Computed values

Calculations on a C atom (bonded to 3 F and C) of intact adsorbed CF3COOH on pristine monoclinic HfO₂(1̄11) (coverage 0.76 per nm²) with r2SCAN+rVV10 (remark: at best metastable, as a reacted form is lower; a bond of the surface opens) yield a C–F bond length of 1.34 Å, a d(C–C) of 1.54 Å and a perpendicular height above the outermost heavy atom of the adsorbate-free substrate of 2.4 Å.